Calculated properties

* alpha′-gallium(III) sulfide in Cc, (0 1 0) face, 6.6 Å thick film: PET-OMat-S (machine-learned potential) surface formation energy 0.34 J/m2
* Ti2Te2P, B on the P site (B_{P}) in a sheet, doped with 14.3% boron: LDA average DOS within approximately ±0.4 eV of the Fermi level 0.503 states/eV per atom
* Al3P2As in P3m1: TPSS (remark: doubtful: it includes the strain energy of another functional's geometry) formation energy -0.59 eV per atom
* Bi2Sb2S3Te3, nanosheet: HSE06 (remark: doubtful) ionization potential (IP) 6.43 eV
* ZrP2 in Pnma, (010) surface, 3.5 Å film: PBE ⟨dNN⟩ 2.353 Å, slab thickness d between the centres of the outermost atoms 2.177 Å, shortest interatomic distance 2.238 Å
* ordered InSe0.75S0.25 in P3m1, neutral Se monovacancy (V_{Se}) (site 1 of 3), relative to the pure elements, supercell of 32 atoms: MACE-MPA-0+D3(BJ) (machine-learned potential) defect formation enthalpy ΔHf 2.40 eV
* LiC in Immm, (1 0 0) face, 7.3 Å thick film: HSE06@PBE calculated min. direct gap 4.891 eV
* rhombohedral germanium telluride: PBE cell parameter a 4.219 Å, cell parameter along the c axis 10.86 Å [measured: a = 4.19, c = 10.6 Å (rhombohedrally distorted NaCl type)]
* gallane (GaH3) in Fd-3m: PET-OMAD-S (machine-learned potential) volume per atom 12.6 Å³ per atom
* ordered TaAs0.5P0.5 in Imm2: PBE bulk elastic modulus 190 GPa
* ordered Hf0.5Zr0.5N in P-1, Cl on the N site (Cl_{N}) (next to 4 Hf and 2 Zr), 1 in every 16 substituted: PBE cell parameter a 3.266 Å, cell length b 5.650 Å, cell parameter along the c axis 5.671 Å, average distance from the impurity site to the 6 nearest atoms 2.547 Å, ΔV_atom/V_atom 3.192 %
* CdSiN2 in R3m, (11-20) face, 7.8 Å thick film: PBE ionization potential (IP) 5.10 eV